Calculated properties

Calculations on an Au atom occupying an Ag lattice site (AuAg) (4-fold site) in BaAg2BiP (space group P4/nmm, tetragonal) (1 in every 16 substituted) with r2SCAN+SOC yield a substitution energy E_sub of 0.0 eV.
Calculations on a C atom occupying a S lattice site (CS) in luzonite Cu3AsS4 (1 in every 16 substituted) with HSE06 (remark: doubtful: it includes the strain energy of another functional's geometry) yield a substitution energy E_sub of 4.6 eV.
With r2SCAN-L, we obtain for an Y atom occupying a Ti lattice site (YTi) in Cu3Au-type TiPt3 (1 in every 8 substituted) (remark: doubtful: it includes the strain energy of another functional's geometry) a substitution energy E_sub of -0.9 eV.
Calculations on a Bi atom occupying a Se lattice site (BiSe) (next to 3 Ta) in TaMoS3Se (space group P3m1, trigonal) (1 in every 6 substituted) with BEEF-vdW (remark: doubtful: it includes the strain energy of another functional's geometry) yield a substitution energy E_sub of 1.7 eV.
With PBEsol, we obtain for a Na atom occupying a Pb lattice site (NaPb) (site 3 of 5) in Pb5SnS2Te4 (space group Pm, monoclinic) (1 in every 10 substituted) a substitution energy E_sub of -0.5 eV.
With MS-B86bl, we obtain for Zr substituting for Sr in Sr2HfAlO6 (space group Fm-3m) (1 in 8) (remark: doubtful: it includes the strain energy of another functional's geometry) a substitution energy E_sub of -3.5 eV.
Calculations on a Cr atom occupying a Zn lattice site (CrZn) in wurtzite ZnS (space group P6_3mc, hexagonal) (1 in every 18 substituted) with PBEsol yield a substitution energy E_sub of 1.8 eV.
Calculations on a Co atom occupying a Pt lattice site (CoPt) (next to 8 Al and 4 Pt) in MnPt3Al2 (space group P4/mmm, tetragonal) (1 in every 12 substituted) with PET-OMat-S (machine-learned potential) yield a substitution energy E_sub of 0.7 eV.
Calculations on a Sn atom occupying a Ga lattice site (SnGa) (4-fold site) in Y2AgCu4Ga3 (space group C222, orthorhombic) (1 in every 9 substituted) with r2SCAN+SOC (remark: doubtful: it includes the strain energy of another functional's geometry) yield a substitution energy E_sub of -0.1 eV.
Calculations on Zn substituting for Cu in La3CuSnS7 (space group P63) (1 in 4) with HSE06 (remark: doubtful: it includes the strain energy of another functional's geometry) yield a substitution energy E_sub of 0.9 eV.
Calculations on an Ag atom occupying a Rh lattice site (AgRh) in BaRh2In9 (space group P6/mmm, hexagonal) (1 in every 4 substituted) with HSE06 yield a substitution energy E_sub of 2.6 eV.
With r2SCAN, we obtain for Hf substituting for Ti in TiNb6Ga (space group Amm2) (1 in 4) a substitution energy E_sub of 0.2 eV.
Calculations on a Se atom occupying an As lattice site (SeAs) (site 2 of 3) in ordered AlP0.25As0.75 (space group P3m1, trigonal) (1 in every 12 substituted) with r2SCAN yield a substitution energy E_sub of 0.8 eV.
Calculations on an As atom occupying a Si lattice site (AsSi) (site 3 of 3) in Ca2RhPt3Si4 (space group C222, orthorhombic) (1 in every 12 substituted) with PET-OMat-S (machine-learned potential) yield a substitution energy E_sub of 0.5 eV.
Calculations on Mo substituting for Si in FeSi-type RuSi (space group P213) (1 in 16) with r2SCAN+D3(BJ)-ATM+SOC (remark: doubtful: it includes the strain energy of another functional's geometry) yield a substitution energy E_sub of 2.3 eV.
With r2SCAN, we obtain for a S atom occupying a Se lattice site (SSe) (site 3 of 4) in RbSb2Se4 (space group P-1, triclinic) (1 in every 24 substituted) a substitution energy E_sub of -0.1 eV.
With HSE06, we obtain for a Ga atom occupying a Mg lattice site (GaMg) in ordered Mg0.5Zn0.5Ag (space group Fm-3m, cubic) (1 in every 8 substituted) a substitution energy E_sub of 0.5 eV.
Calculations on Ag substituting for Pd (next to 6 Au, 2 Cr and 4 Pd) in CrPd3Au2 (space group P2/m) (1 in 12) with PBEsol yield a substitution energy E_sub of 0.2 eV.
With r2SCAN, we obtain for an Al atom occupying a Zn lattice site (AlZn) in Mg4Au2Zn (space group R-3m, rhombohedral) (1 in every 7 substituted) a substitution energy E_sub of 0.2 eV.
With HSE06, we obtain for Mo substituting for Pt (site 3 of 3) in PtS (space group P42/m) (1 in 16) (remark: doubtful: it includes the strain energy of another functional's geometry) a substitution energy E_sub of 1.2 eV.
Calculations on a Co atom occupying an Au lattice site (CoAu) (6-fold site) in ordered AuBr0.5I0.5 (space group Cmme, orthorhombic) (1 in every 16 substituted) with SevenNet-l3i5+D3(BJ) (machine-learned potential) yield a substitution energy E_sub of 0.7 eV.
Calculations on a Sb atom occupying a Sn lattice site (SbSn) in Ti2Sn (space group P6_3/mmc, hexagonal) (1 in every 12 substituted) with PET-OMAD-S (machine-learned potential) yield a substitution energy E_sub of -0.2 eV.
Calculations on an Ir atom occupying a Nb lattice site (IrNb) in C15 NbCo2 (space group Fd-3m, cubic) (1 in every 8 substituted) with SevenNet-l3i5 (machine-learned potential) yield a substitution energy E_sub of -0.5 eV.
Calculations on a Sb atom occupying a Se lattice site (SbSe) (site 1 of 2) in ordered CdS0.25Se0.75 (space group Pmn2_1, orthorhombic) (1 in every 12 substituted) with SevenNet-0 (machine-learned potential) yield a substitution energy E_sub of 1.3 eV.